DFT results

[MACE-MPA-0 (machine-learned potential)] PtFeCoNi (Pmm2, No. 25) (remark: without LO-TO splitting): highest zone-center phonon = 211 cm⁻¹
[r2SCAN] ordered InP0.5Sb0.5 (P-4m2, No. 115) (remark: without LO-TO splitting): highest zone-center phonon = 279 cm⁻¹
[PET-MAD-S 1.6 (machine-learned potential)] Hf2SiN4 (I-42d, No. 122) (remark: without LO-TO splitting): highest zone-center phonon = 851 cm⁻¹
[r2SCAN] A15 trivanadium silicide, pressure: 12 GPa (remark: without LO-TO splitting): highest zone-center phonon = 385 cm⁻¹
[LDA] ordered Al0.75In0.25 (I4/mmm, No. 139) (remark: without LO-TO splitting): highest zone-center phonon = 250 cm⁻¹
[SevenNet-l3i5 (machine-learned potential)] Zn4InAlO7 (P63/mmc, No. 194) (remark: without LO-TO splitting): highest zone-center phonon = 628 cm⁻¹
[PBEsol] CuCo2BiO4 (C2/m) (remark: without LO-TO splitting): highest zone-center phonon = 629 cm⁻¹
[PBEsol] NaBiTi2O6 (BNT) (C2/m, No. 12) (remark: without LO-TO splitting): highest zone-center phonon = 846 cm⁻¹
[r2SCAN] 4H-GeC (P63mc), -2% biaxial strain in the (0001) plane (remark: without LO-TO splitting): highest zone-center phonon = 801 cm⁻¹
[MACE-MPA-0+D3(BJ) (machine-learned potential)] ZrTeO4 (Cmmm, No. 65) (remark: without LO-TO splitting): highest zone-center phonon = 637 cm⁻¹
[PBEsol] Cs2TlBiF6 (Fm-3m, No. 225) (remark: doubtful; without LO-TO splitting): highest zone-center phonon = 442 cm⁻¹
[SevenNet-0 (machine-learned potential)] Pb2ZrRuO6 (Fm-3m, No. 225) (remark: without LO-TO splitting): highest zone-center phonon = 753 cm⁻¹
[PBEsol] LaAlO3 (Imma) (remark: without LO-TO splitting): highest zone-center phonon = 755 cm⁻¹
[PW91] half-Heusler HfNiSi, (001) in-plane biaxial strain of -1.5% (remark: without LO-TO splitting): highest zone-center phonon = 321 cm⁻¹
[PET-OMat-S (machine-learned potential)] MoAl (Cmmm), +1.5% uniaxial strain along [100] (remark: without LO-TO splitting): highest zone-center phonon = 353 cm⁻¹
[PBEsol] rutile SnO2 (P42/mnm), +1.5% uniaxial strain along [001] (remark: without LO-TO splitting): highest zone-center phonon = 730 cm⁻¹; vs expt.: unstrained SnO2 (rutile, P42/mnm): highest zone-centre phonon 782 cm⁻¹ (single crystal, B2g)